First-principles data

Calculations on LaTaO4 (Cmc21) with HSE06 yield a computed min. direct gap of 5.028 eV.